[r²SCAN] Ca2TaN3 in Cmc21, no. 36: density = 5.18 g/cm³, energy above competing phases = -137 meV/atom, cohesive energy = 5.89 eV/atom
[r²SCAN] ordered PtSe0.25S0.75 in I-42m, no. 121: energy of formation = -0.49 eV per atom
[r²SCAN] CsAsO3 in Pna21: energy of formation = -1.67 eV per atom
[r²SCAN] HfRu3C in Pm-3m, no. 221: energy of formation = -0.40 eV per atom
[r²SCAN] Zr3Sn5O16 in Cmmm, no. 65: bulk modulus = 208 GPa
[PBE0] Ba7SrCaSi12O15(CN2)6N8 in P1: calculated least direct gap = 5.83 eV, calculated band gap with spin-orbit coupling = 5.73 eV, density = 3.58 g/cm³, energy above competing phases = 27 meV/atom
[r2SCAN+D4] W6Mo (21-37) in R-3m, no. 166: work function = 4.26 eV
[r2SCAN+rVV10] ordered CdAs0.25P0.75 in P21, no. 4: bulk modulus = 69 GPa
[r²SCAN] C11b MoSi2: shear modulus = 196 GPa, Young's modulus = 454 GPa [measured: shear modulus = 162.9 GPa (tetragonal, 298 K, sample density 5.966 g/cm3, about 95% dense), Young's modulus = 407 GPa (ceramic, 5% porosity)]
[r²SCAN] MoH2 in Fm-3m, no. 225: resistivity at 300 K of a square wire 8 nm wide in r2SCAN = 28.8 μΩ cm
[r2SCANh] Li2WO4 in C2: calculated least direct gap = 4.65 eV, calculated band gap with spin-orbit coupling = 4.34 eV, density = 5.90 g/cm³, energy above competing phases = 53 meV/atom [measured: Li2WO4 (R-3): optical gap = 4.1 eV (direct allowed Tauc fit, UV-Vis Kubelka-Munk Tauc plot)]
[HSEsol] Zn4SnS6 in C222, no. 21: calculated least direct gap = 2.70 eV, density = 4.13 g/cm³, energy above competing phases = 31 meV/atom
[Boltzmann equation in r2SCAN+rVV10] wurtzite AlP, temperature: 300, grain: 20: mean lattice thermal conductivity at 300 K by the Boltzmann equation in r2SCAN = 94.54 W/(m K), lattice thermal conductivity in its worst direction at 300 K by the Boltzmann equation in r2SCAN = 89.97 W/(m K), ratio of the best direction's lattice thermal conductivity to the worst's at 300 K by the Boltzmann equation in r2SCAN = 1.08, mean width of the phonons, as a share of their frequency, at 300 K by the Boltzmann equation in r2SCAN = 0.30 %, share of the lattice thermal conductivity that is tunnelling between modes at 300 K by the Boltzmann equation in r2SCAN = 0.00 %, mean lattice thermal conductivity in r2SCAN with dispersion forces at 300 K in grains of 20 nm = 12.9 W/(m K) [measured: AlP (zincblende, F-43m): thermal conductivity = 90 W/(m K) (298 K)]
[strained cells' stresses (r2SCAN)] ordered Li3Sn0.5Ge0.5Sb3Te7 in R3, no. 146, temperature: 600, bands: hse06, carriers: electrons, doping: 19: longitudinal modulus, as AMSET was given it = 50 GPa
[HSE] InPaO3 in Pm-3m: calculated band gap = 3.21 eV
[r²SCAN] ScPtAs in F-43m, no. 216: calculated band gap = 0.00 eV
[r2SCAN+rVV10] Bi2CdTe4 (0001) in R-3m, no. 166: ionization potential = 5.46 eV
[r²SCAN] TiCu3Si2 in P4/nmm, no. 129: bulk modulus = 145 GPa
[rev-vdW-DF2] TlSe in R-3m, no. 166: energy of formation = -0.13 eV per atom [measured: TlSe (tetragonal, I4/mcm): formation enthalpy = -61.1 kJ/mol (298 K)]
[Boltzmann equation in r2SCAN] LiBO2 in Pna21, no. 33, temperature: 300: mean lattice thermal conductivity at 300 K by the Boltzmann equation in r2SCAN = 37.05 W/(m K), lattice thermal conductivity in r2SCAN at 300 K in the worst direction = 33.4 W/(m K), ratio of the best direction's lattice thermal conductivity to the worst's at 300 K by the Boltzmann equation in r2SCAN = 1.18, mean width of the phonons, as a share of their frequency, at 300 K by the Boltzmann equation in r2SCAN = 0.60 %, share of the lattice thermal conductivity that is tunnelling between modes at 300 K by the Boltzmann equation in r2SCAN = 1.00 %
[r²SCAN] Na2Sr2(SO4)3 (310) in I213, no. 199 (remark: perhaps lowered by a distortion): surface energy = 0.56 J/m²
[Boltzmann equation in PET-OMat, on a structure that the potential relaxed and DFT didn't] MgNiO2 in P4/mmm, temperature: 300, grain: 20: mean lattice thermal conductivity in grains of 20 nm at 300 K by the Boltzmann equation in a learned potential = 9.18 W/(m K)
[r2SCAN+U] MgWO4 in F-43m, no. 216: shear modulus = 12 GPa, Young's modulus = 34 GPa
[r2SCAN+rVV10] VMoTe2Cl6O3F7 in Pm, no. 6: density = 3.64 g/cm³, cohesive energy = 3.82 eV/atom